Calculated properties

According to r2SCAN+rVV10, monoclinic Cs3AlTe3 (#14) has a square root of the a-axis mean-square displacement of Cs at 298 K of 0.196 Å, a r.m.s. amplitude of vibration of cesium parallel to the b axis at 298 K of 0.211 Å, a Cs c-axis RMS displacement at 298 K of 0.193 Å, a square root of the a-axis mean-square displacement of Al at 298 K of 0.149 Å, a r.m.s. amplitude of vibration of aluminum parallel to the b axis at 298 K of 0.149 Å and an Al c-axis RMS displacement at 298 K of 0.148 Å.

At the r2SCAN+rVV10 level, BiSbTe (Pnma) shows a square root of the a-axis mean-square displacement of Te at 298 K of 0.114 Å, a r.m.s. amplitude of vibration of tellurium parallel to the b axis at 298 K of 0.104 Å and a Te c-axis RMS displacement at 298 K of 0.136 Å.

At the r²SCAN level, rhombohedral Ba6Y2W3O18 (#166) shows a Ba c-axis RMS displacement at 298 K of 0.089 Å, an rms displacement of Ba perpendicular to c at 298 K of 0.089 Å, an Y c-axis RMS displacement at 298 K of 0.061 Å, an rms displacement of Y perpendicular to c at 298 K of 0.060 Å, a W c-axis RMS displacement at 298 K of 0.058 Å and an rms displacement of W perpendicular to c at 298 K of 0.058 Å.

According to r²SCAN, ZnF2 (Pbcn) has a square root of the a-axis mean-square displacement of Zn at 298 K of 0.089 Å, a r.m.s. amplitude of vibration of zinc parallel to the b axis at 298 K of 0.087 Å, a Zn c-axis RMS displacement at 298 K of 0.083 Å, a square root of the a-axis mean-square displacement of F at 298 K of 0.106 Å, a r.m.s. amplitude of vibration of fluorine parallel to the b axis at 298 K of 0.103 Å and a F c-axis RMS displacement at 298 K of 0.099 Å.

At the r²SCAN level, orthorhombic KAgF3 (potassium trifluoroargentate(II)) (#62) shows a square root of the a-axis mean-square displacement of F at 298 K of 0.161 Å, a r.m.s. amplitude of vibration of fluorine parallel to the b axis at 298 K of 0.146 Å and a F c-axis RMS displacement at 298 K of 0.147 Å.

At the r²SCAN level, orthorhombic Ho2SiO4S (#57) shows a square root of the a-axis mean-square displacement of Ho at 298 K of 0.067 Å, a r.m.s. amplitude of vibration of holmium parallel to the b axis at 298 K of 0.063 Å, a Ho c-axis RMS displacement at 298 K of 0.072 Å, a square root of the a-axis mean-square displacement of Si at 298 K of 0.057 Å, a r.m.s. amplitude of vibration of silicon parallel to the b axis at 298 K of 0.059 Å and a Si c-axis RMS displacement at 298 K of 0.059 Å.

According to r²SCAN, YGaIrO6 (P-31c) has an Y c-axis RMS displacement at 298 K of 0.064 Å, an rms displacement of Y perpendicular to c at 298 K of 0.077 Å, a Ga c-axis RMS displacement at 298 K of 0.082 Å, an rms displacement of Ga perpendicular to c at 298 K of 0.063 Å, an Ir c-axis RMS displacement at 298 K of 0.065 Å and an rms displacement of Ir perpendicular to c at 298 K of 0.053 Å.

At the r²SCAN level, 2H-silver indium oxide shows an Ag c-axis RMS displacement at 298 K of 0.074 Å, an rms displacement of Ag perpendicular to c at 298 K of 0.137 Å, an In c-axis RMS displacement at 298 K of 0.087 Å, an rms displacement of In perpendicular to c at 298 K of 0.069 Å, an O c-axis RMS displacement at 298 K of 0.079 Å and an rms displacement of O perpendicular to c at 298 K of 0.085 Å.